Simulation summary

According to PBEsol + a wind-force scattering model, the migration of a substitutional Rh impurity atom into a neighboring V_Au in Au [Fm-3m, #225] (2.92 Å jump with fractional vector 0, 0.5, 0.5) (remark: the same calculation in r2SCAN missed its lab check; may depend on the cell's size) has an electron-wind coefficient K = Z*<sub>wind</sub> ρ for current along the jump (negative for a push along the electron flow) of -251 μΩ cm.